Calculated properties

We ran HSE06 on a neutral Zn-on-Si antisite in Zn2SnSi2O8 (C2/m) (26-atom cell) (remark: doubtful: the moment doesn't fit the electron count, so bands are partly filled on this k-mesh) and found that its calculated largest Eg near the Fermi energy is 2.953 eV, its calculated ε(lowest unoccupied) − ε(highest occupied) is 0.000 eV, its total magnetization of the cell is 1 Bohr magnetons and its maximum local spin moment is 0.267 Bohr magnetons.
We ran MS1 on the P_Se defect in Cd₃HgSe₂Te₂ (Cmm2, No. 35) (substituted fraction x = 1/8) and found that its calculated largest Eg near the Fermi energy is 0.358 eV and its calculated ε(lowest unoccupied) − ε(highest occupied) is 0.000 eV.
When HgZn₃S₃Te (Cm, No. 8) is calculated with RS-DDH, the calculated largest Eg near the Fermi energy is 0.918 eV and the calculated ε(lowest unoccupied) − ε(highest occupied) is 0.918 eV.
When Sn₃GeSi₂N₈ (R3m, No. 160) is calculated with PBE0, the calculated largest Eg near the Fermi energy is 3.201 eV and the calculated ε(lowest unoccupied) − ε(highest occupied) is 3.201 eV.
When a neutral V vacancy in TiV2MoO10 (P4) (28-atom cell) is calculated with r2SCAN+rVV10, the calculated largest Eg near the Fermi energy is 1.049 eV and the calculated ε(lowest unoccupied) − ε(highest occupied) is 1.049 eV.
As measured, undoped HInO2 (phase not stated) has a band gap of 3.7 eV. When Tl substituting for In in HInO2 (P213) (1 in 8) is calculated with HSE06, the calculated largest Eg near the Fermi energy is 2.929 eV and the calculated ε(lowest unoccupied) − ε(highest occupied) is 2.929 eV.
When Tl₂Sn₂S₃ (C2/c, No. 15) is calculated with MGGAC, the calculated largest Eg near the Fermi energy is 1.169 eV and the calculated ε(lowest unoccupied) − ε(highest occupied) is 1.169 eV.
We ran HISS on the S_Br defect in Li₄CuNBr₂ (Immm, No. 71) (substituted fraction x = 1/10) (remark: doubtful: the cells may be in different spin or electronic states, so their differences needn't come from the stated change) and found that its calculated largest Eg near the Fermi energy is 2.607 eV, its calculated ε(lowest unoccupied) − ε(highest occupied) is 0.000 eV and its maximum local spin moment is 0.162 Bohr magnetons.
We ran evGW0@PBEsol on the Br_Cl defect in CdC₄N₂H₄Cl₂ (C2/m, No. 12) (substituted fraction x = 1/4) and found that its calculated largest Eg near the Fermi energy is 5.270 eV and its calculated ε(lowest unoccupied) − ε(highest occupied) is 5.270 eV.
When Na2CdGeO4 (I-4) is calculated with GGA-PBEsol, the calculated largest Eg near the Fermi energy is 2.120 eV and the calculated ε(lowest unoccupied) − ε(highest occupied) is 2.120 eV.
When ScNbPt2Sn2 (Pmn21) is calculated with SOGGA11-X, the calculated largest Eg near the Fermi energy is 2.171 eV and the calculated ε(lowest unoccupied) − ε(highest occupied) is 2.171 eV.
We ran GGA-PBEsol on a Rb-for-K substitution in KNaPH (#156) (1 out of 18) and found that its calculated largest Eg near the Fermi energy is 1.109 eV and its calculated ε(lowest unoccupied) − ε(highest occupied) is 1.109 eV.